DFT results

[DFT (PBEsol)] BiC2Hf4Sn in P-6m2, hexagonal, Ga atom occupying a Sn lattice site, 1 in 4: density of states within about 0.4 eV of the Fermi level = 0.385 states/eV per atom
[r2SCAN meta-GGA] SrCaTi2O6 in I-42m, neutral O vacancy (site 2 of 2), 40-atom cell, from the pure elements: formation energy = 6.0 eV
[r2SCAN+SOC] MgTi5N6 in C2/m, Zr substituting for Ti (site 3 of 3), 1 in 15 (remark: doubtful: it includes the strain energy of another functional's geometry): substitution energy = 0.5 eV
[PBEsol+DMFT] inverse perovskite InNTi3: largest lasting moment of a d shell in the paramagnet = 0.250 μB, largest instantaneous moment of a d shell = 1.620 μB